Simulation summary

Crystal; Symmetry; Functional; Maximum ρλ over the transport axes [×10⁻¹⁶ Ω m²]
Sc6Ni5Ga; Cmmm; r2SCAN meta-GGA; 10.7
TaPt3; Pmmn; r2SCAN meta-GGA; 29.5